[rev-vdW-DF2] Ta in place of one Ru atom 4.2 Å below the Ru(0001) surface (remark: this method missed its lab check on pure metals): Ta-for-Ru substitution energy vs. solid tantalum and ruthenium = -0.63 eV
[r²SCAN+rVV10 on rescaled rev-vdW-DF2 geometries] MoSi2(112) (tetragonal, Si termination) with Ga on one top-plane Si site (remark: the same calculation in rev-vdW-DF2 missed its lab check on pure metals): reaction energy of Ga-for-Si substitution by GaH3 gas, with 3/2 H2(g) and solid Si as by-products = -1.82 eV, segregation energy relative to the equivalent site 4.4 Å below the surface (negative if this site is favored) = -0.84 eV
[BEEF-vdW on rescaled rev-vdW-DF2 geometries] one silver atom incorporated on the cobalt sublattice of CoSi at 0.1 Å below the Co/Si-terminated (100) face (remark: the same calculation in rev-vdW-DF2 missed its lab check on pure metals; the clean slab may be magnetic): Ag_Co defect formation energy (μ_Ag from solid Ag, μ_Co from ferromagnetic bulk Co) = 0.74 eV
[rev-vdW-DF2] Cu(111) slab with a single Hf-for-Cu substitution at 2.1 Å depth (remark: this method missed its lab check on pure metals): Hf-for-Cu substitution energy vs. solid hafnium and copper = 0.18 eV, segregation energy relative to the equivalent site 4.1 Å below the surface (negative if this site is favored) = -0.10 eV
[r²SCAN+rVV10 on rescaled rev-vdW-DF2 geometries] one Cu solute atom at a substitutional site 2.0 Å under the FM Ni(111) surface (remark: the same calculation in rev-vdW-DF2 missed its lab check on pure metals): Cu_Ni defect formation energy (μ_Cu from solid Cu, μ_Ni from ferromagnetic bulk Ni) = 0.14 eV, segregation energy relative to the equivalent site 4.0 Å below the surface (negative if this site is favored) = -0.10 eV
[rev-vdW-DF2] Zn in place of one Co atom in the top plane of the ferromagnetic Co(0001) surface (remark: this method missed its lab check on pure metals): Zn_Co defect formation energy (μ_Zn from solid Zn, μ_Co from ferromagnetic bulk Co) = -0.57 eV, segregation energy relative to the equivalent site 4.0 Å below the surface (negative if this site is favored) = -0.72 eV
[BEEF-vdW on rescaled rev-vdW-DF2 geometries] Co in place of one Ta atom 2.2 Å below the Ta(110) surface (remark: the same calculation in rev-vdW-DF2 missed its lab check on pure metals; its moment differs between functionals, so its structure may too): Co-for-Ta replacement energy (reference states: ferromagnetic solid for Co, elemental solid for Ta) = 0.28 eV
[rev-vdW-DF2] one iridium atom incorporated on the nickel sublattice of NiSi at 0.3 Å below the Ni/Si-terminated (111) face, axis convention b < a < c (remark: this method missed its lab check on pure metals): Ir_Ni defect formation energy (μ_Ir from solid Ir, μ_Ni from ferromagnetic bulk Ni) = -0.46 eV, segregation energy relative to the equivalent site 4.0 Å below the surface (negative if this site is favored) = -0.20 eV
[RPBE on rescaled rev-vdW-DF2 geometries] Ru in place of one Co atom 1.9 Å below the Co/Si-terminated CoSi2(110) surface (remark: the same calculation in rev-vdW-DF2 missed its lab check on pure metals; metastable, as the impurity lies lower away from the site): Ru_Co defect formation energy (μ_Ru from solid Ru, μ_Co from ferromagnetic bulk Co) = 0.66 eV, segregation energy relative to the equivalent site 3.8 Å below the surface (negative if this site is favored) = -0.05 eV
[RPBE on rescaled rev-vdW-DF2 geometries] I in place of one Nb atom 1.2 Å below the Si-terminated NbSi2(10-12) surface, I relaxes off the site (remark: the same calculation in rev-vdW-DF2 missed its lab check on pure metals; a host atom moved far off its site): incorporation energy of I in place of Nb (I supplied by gaseous HI minus ½ H2, displaced atom going to crystalline Nb) = 1.67 eV
[RPBE on rescaled rev-vdW-DF2 geometries] Al_Rh in RhSi(011) (structure type MnP, Si termination, depth 0.5 Å), axis convention b < a < c (remark: the same calculation in rev-vdW-DF2 missed its lab check on pure metals): Al-for-Rh substitution energy vs. solid aluminum and rhodium = 1.56 eV, segregation energy relative to the equivalent site 3.3 Å below the surface (negative if this site is favored) = 0.13 eV
[PBEsol on r²SCAN geometries] amorphous Pd78Cu6Si16 with one Pd atom replaced by Pb, site average (remark: not checked against measurements; a learned potential made the glass): substitutional formation energy referenced to bulk Pb and bulk Pd = 0.52 eV
[RPBE on rescaled rev-vdW-DF2 geometries] Al substituting for one Si atom at a depth of 5.6 Å in Si-terminated ZrSi2(021), axes c < a < b (remark: the same calculation in rev-vdW-DF2 missed its lab check on pure metals): Al-for-Si substitution energy vs. solid aluminum and silicon = 0.51 eV
[rev-vdW-DF2] I substituting for one Si atom in the outermost atomic layer of Si-terminated NiSi2(111), I does not stay on-site when relaxed (remark: this method missed its lab check on pure metals): incorporation energy of I in place of Si (I supplied by gaseous HI minus ½ H2, displaced atom going to crystalline Si) = -0.58 eV, segregation energy relative to the equivalent site 4.6 Å below the surface (negative if this site is favored) = -4.32 eV
[RPBE on rescaled rev-vdW-DF2 geometries] I substituting for one Si atom at a depth of 4.2 Å in Si-terminated TaSi2(10-12) (remark: the same calculation in rev-vdW-DF2 missed its lab check on pure metals): incorporation energy of I in place of Si (I supplied by gaseous HI minus ½ H2, displaced atom going to crystalline Si) = 4.33 eV
[RPBE on rescaled rev-vdW-DF2 geometries] Rh(110) slab with a single Cu-for-Rh substitution at 5.2 Å depth (remark: the same calculation in rev-vdW-DF2 missed its lab check on pure metals): Cu-for-Rh substitution energy vs. solid copper and rhodium = 0.25 eV